First-principles data

When Rb2PdF3Cl (110) in Amm2, orthorhombic (5.3 Å film) is calculated with HISS, the computed band gap is 4.78 eV.
When InGeTe3 in P2_1/m, monoclinic is calculated with MACE-MPA-0 (machine-learned potential) (remark: doubtful: it relaxed to a cell whose proportions differ from the given one's by over 8%), the E_form is -0.17 eV atom⁻¹.
When Sb substituting for Te (site 5 of 5) in Hf3STe5 in P3m1 (1 in 20) is calculated with HSE06+D3(BJ) (remark: doubtful: it includes the strain energy of another functional's geometry), the substitution energy is 1.63 eV.
When NbVB (001) in I4/mmm, tetragonal (19.5 Å film) is calculated with HSE06, the average DOS within approximately ±0.2 eV of the Fermi level is 0.485 states/eV per atom.
We ran HSE06 on a fluorine atom occupying a chlorine lattice site (F(Cl)) in a sheet of OsO2Cl2 (1 in 8) (remark: doubtful) and found that its highest spin moment of any atom is 1.028 μ_B.
When a niobium atom occupying a zirconium lattice site (Nb(Zr)) in Zr2Pd9Ge in P4/mmm, tetragonal (1 in 4) is calculated with AM05 (remark: doubtful: the average over energy may be far from the value at the Fermi level itself, and can even change the other way), the average DOS within approximately ±0.4 eV of the Fermi level is 0.364 states/eV per atom.
We ran LDA on the (101) surface of Au2In in I4/mcm (11.4 Å film) and found that its average DOS within approximately ±0.2 eV of the Fermi level is 0.376 states/eV per atom.
When Hf3Ru2Ni in P4/mmm, tetragonal is calculated with r2SCAN, the bulk modulus B is 189 GPa.
When Zr3CoSi2 (001) in Pnma, orthorhombic (10.3 Å film) is calculated with SevenNet-l3i5 (machine-learned potential), the specific surface energy is 1.65 J/m2.
When a sheet of SrGe2I6 in C2/m (2 layers) is calculated with r²SCAN+rVV10, the mean nearest-neighbor separation is 3.032 angstrom, the thickness t measured between outermost atomic centres is 10.83 angstrom and the mean interlayer spacing ⟨d⟩ is 7.049 angstrom.
We ran HISS on As substituting for Al in NiAl2O4 in Fd-3m (25% As) and found that its net spin magnetic moment per cell is 4 μ_B and its highest spin moment of any atom is 1.744 μ_B.
When In5N2P2Sb (100) in I-4m2, tetragonal (3.9 Å film) is calculated with vdW-DF3-opt2 (remark: doubtful: it includes the strain energy of another functional's geometry), the specific surface energy is 0.54 J/m2.
We ran HSE06 on BaPtZn in P-6m2, hexagonal and found that its computed band gap is 0.00 eV.
When BaSr3Sb2O in I4mm is calculated with TASK, the direction-averaged hole mass m_h (harmonic mean) is 0.375 m_e.
When a neutral vacant indium site (Va(In)) in ZnInF5 in C2/c, monoclinic (28-atom cell) is calculated with HSE06, the computed largest energy gap near the Fermi level is 4.445 eV, the computed ε(lowest unoccupied) − ε(highest occupied) is 0.658 eV, the net spin magnetic moment per cell is 3 μ_B and the highest spin moment of any atom is 0.567 μ_B.
When a neutral lanthanum self-interstitial (La(i)) in La3GeSe2 in Immm, orthorhombic (30-atom cell, from the pure elements) is calculated with r²SCAN+SOC (remark: doubtful: it includes the strain energy of another functional's geometry), the formation energy is 3.99 eV.
When a neutral vacant copper site (Va(Cu)) in Sc2CuGa2 in C2/m, monoclinic (30-atom cell, from the pure elements) is calculated with HSE06 (remark: doubtful: it includes the strain energy of another functional's geometry), the formation energy is 1.53 eV.
When A15 V3Pt in Pm-3n, cubic is calculated with r2SCAN, the average DOS within approximately ±0.4 eV of the Fermi level is 1.151 states/eV per atom.
When BaS6 in C2/c is calculated with LDA, the V/N is 23.9 Å^3/atom.
When an ultrathin sheet of Hf3S3Se2Te is calculated with HSEsol, the computed largest energy gap near the Fermi level is 0.686 eV and the computed ε(lowest unoccupied) − ε(highest occupied) is 0.686 eV.
We ran HSE12s+SOC on the (11-20) surface of HgBiAs in R3m (6.0 Å film) and found that its computed direct gap E_g,dir is 0.357 eV.
When BaAg2HfSe4 (010) in I222, orthorhombic (11.4 Å film) is calculated with HSE06, the ionisation energy is 6.13 eV.
When a lead atom occupying a gallium lattice site (Pb(Ga)) in GaSn2Sb in I-42d, tetragonal (1 in 8) is calculated with BEEF-vdW, the average DOS within approximately ±0.4 eV of the Fermi level is 0.194 states/eV per atom.
When NbCr2 in I41/amd is calculated with LDA, the average DOS within approximately ±0.4 eV of the Fermi level is 1.168 states/eV per atom.